Simulation summary

Formula & Symmetry & Case & Functional & Remark & Result \\
\hline
Hf2ZrO6(001) surface & P21/c & against: InP & band alignment (HSE06, as a correction to r²SCAN) & - & HSE06 CBO vs. InP 1.31 eV; HSE06 hole injection barrier from InP 2.73 eV; HSE06 limiting barrier height for carriers from InP 1.31 eV \\
orthorhombic neodymium gallium oxide(121) surface & - & against: InP & band alignment (HSE06, as a correction to r²SCAN) & about 0.6 eV more on a face of like energy; 4f levels left out & HSE06 CBO vs. InP 1.95 eV \\
CaBi6O4(PO4)4 & P-1 & (001) surface, against: InP & band alignment (HSE06, as a correction to r²SCAN) & about 1.2 eV less on a face of like energy & HSE06 CBO vs. InP 2.58 eV \\
Sr4Ca2Pb2Mg3NiW4O24(1-11) surface & P-1 & against: InP & band alignment (HSE06, as a correction to r²SCAN) & about 1.6 eV less on a face of like energy & HSE06 CBO vs. InP 2.58 eV \\
LHO(001) surface & P21 & against: InP & band alignment (HSE06, as a correction to r²SCAN) & - & HSE06 CBO vs. InP 3.41 eV; HSE06 hole injection barrier from InP 1.11 eV; HSE06 limiting barrier height for carriers from InP 1.11 eV \\
Ba2SrIrO6 & C2/m & (010) surface & band alignment (HSE06, as a correction to r²SCAN) & about 1.9 eV more on a face of like energy & HSE06 CBO vs. InP 0.40 eV \\